First-principles data

orthorhombic Cs₄Cl₅ (Cmmm)
functional: DFT-PBE
volume: 48.8 Å³ per atom

rhombohedral Li₄Mn₃O₈ (R3̄m)
functional: r2SCAN+U
volume: 9.2 Å³ per atom